First-principles data

Ti2Ga, slab cut parallel to the (10-10) plane, about 8 Å thick; r²SCAN; E_vac − E_F: 3.9 eV